Calculated properties

Within HSE06, Ba2SeO5 (I4mm) is found to have a computed bandgap energy of 3.86 eV. Cu3PS4 (Pmn21) was studied in r2SCAN, where its formation energy from the elements equals -0.38 eV/atom. the Mn23Th6 (110) surface (Fm-3m) was studied in r2SCAN, where its E_surf equals 1.59 J/m^2. NaBS2 (R-3c) was studied in r2SCAN+rVV10, where its density ρ equals 2.06 g/cc and its cohesive energy per atom equals 4.29 eV/atom. Within r2SCAN+rVV10, cubic AlK3F6 is found to have a density ρ of 2.81 g/cc, a formation energy ΔEcp relative to the most competing phases of 21 meV atom⁻¹ and a cohesive energy per atom of 4.63 eV/atom. Mn2VB4 (Immm) was studied in r2SCAN, where its formation energy from the elements equals -0.63 eV/atom. Ni6Sc3Ge2 (Im-3m) was studied in r2SCAN, where its compression modulus equals 138 GPa. Within r2SCAN, CaGaSn (P63/mmc) is found to have a formation energy from the elements of -0.59 eV/atom.